Simulation summary

At the r2SCAN level, Si at the Al Σ3 (112)[1-10] symmetric tilt GB (fcc) (solute concentration at the boundary of 1 atom/0.78 nm²) (remark: not checked against measurements) shows a ΔE_seg,FS from substitutional bulk Al, minimum-energy site on either fracture surface, negative if bound of -0.44 eV.